Simulation summary

## tetragonal GeSiO₄ (P4̄2₁m), N at the O position (NO) (next to 2 Ge and 1 Si), 6.25% N
GGA-PBEsol results
total spin magnetic moment of the cell: 1 μB

## orthorhombic AlNi₂As (Pmn2₁)
AM05 results
total DOS at the Fermi energy: 0.351 states/eV per atom

## RuNiSi2 (Pmn21), Al substituting for Si (site 2 of 2), 6.25% Al
GGA-PBE results
cell length a: 3.045 Å
lattice parameter b: 5.498 Å
c-axis lattice parameter: 6.242 Å
average distance from the dopant site to its 8 nearest neighbors: 2.523 Å
per-atom volume change ΔV/V_0: 0.481 %

## monoclinic Pt₂GeSi (P2₁/m), (010) face, 7.3 Å film
GGA-PBE results
E_vac − E_F: 4.69 eV

## monoclinic HgCd₅S₆ (Cm), (010) face, 6.3 Å film
r²SCAN results
ionisation energy: 5.98 eV

## trigonal SiSSe (P3m1)
PET-MAD-S 1.6+D3(BJ) (machine-learned potential) results
volume per atom: 19.6 Å^3/atom

## ZrFePdSi2 (I-4m2)
GGA-PBE results
remark: without LO-TO splitting
highest-frequency Γ mode without LO–TO splitting: 506 cm-1

## rhombohedral zirconium(I) chloride (ZrCl) (R3̄m), nanosheet, 3 layers
DFT-LDA results
computed electronic band gap: 0.00 eV

## rhombohedral Ti₂CO (R3̄m), P at the C position (PC), 1 in 7
GGA-PBE results
near-Fermi-level density of states (DOS, window half-width ≈ 0.4 eV): 0.434 states/eV per atom

## orthorhombic titanium(IV) oxide (TiO₂) (Pnma), neutral Li interstitial defect (Liᵢ), 24-atom cell, O-rich
GGA-PBE results
formation energy E_f: -1.06 eV

## orthorhombic titanium monoaluminide (TiAl) (Pmmm)
MACE-MPA-0 (machine-learned potential) results
volume per atom: 16.6 Å^3/atom

## monoclinic SnMgO₂ (P2₁/m), (010) face, 7.1 Å film
HSE06@PBE results
computed electronic band gap: 2.74 eV